- KLaTc₂O₆ in No. 51: DFT (r2SCAN) largest atomic magnetic moment 1.38 μB, saturation magnetic polarisation Js 0.00 T, magnetic energy difference ΔE = E_other − EFM (lowest-energy other order) -384 meV per magnetic atom
- CsYbCl₃ in No. 74: DFT-PBE atomic volume 32.8 Å³ per atom
- CsSrVO₄ in No. 143: DFT-PBE ρ_calc 4.10 g/cm^3, formation energy with respect to competing phases 25 meV/atom, atomisation energy per atom 5.48 eV atom⁻¹
- Ta₃As₂Te₂ in No. 166: r2SCAN+rVV10 ρ_calc 10.59 g/cm^3, formation energy with respect to competing phases 62 meV/atom, atomisation energy per atom 5.66 eV atom⁻¹, DOS at the Fermi level 0.36 per eV per atom
- Li₅Ni₃O₈ in No. 13: DFT (r2SCAN) largest atomic magnetic moment 0.82 μB, saturation magnetic polarisation Js 0.00 T, magnetic energy difference ΔE = E_other − EFM (lowest-energy other order) -1 meV per magnetic atom
- MgFe₂As₂ in No. 13: DFT (r2SCAN) net magnetic moment μ 0.00 μ_B/atom
- TiFe₆Ga₆ in No. 12: DFT (r2SCAN) theoretical Eg 0.00 eV
- CaLa₂S₄ (calcium lanthanum sulfide) in No. 36: DFT (r2SCAN) net magnetic moment μ 0.00 μ_B/atom
- Rb₂AuBi in No. 63: DD-r2SCANH with spin-orbit coupling theoretical Eg 1.73 eV
- ThOF₂ (thorium oxyfluoride) in No. 194: hybrid DFT (HSE06) net magnetic moment μ 0.00 μ_B/atom
- Li2CuSb in P63/mmc: r2SCAN+rVV10 ρ_calc 4.65 g/cm^3, formation energy with respect to competing phases 36 meV/atom, atomisation energy per atom 3.00 eV atom⁻¹, DOS at the Fermi level 0.08 per eV per atom
- Y₈Th₃Co₆Cd₂ in No. 8: DFT-PBE net magnetic moment μ 0.00 μ_B/atom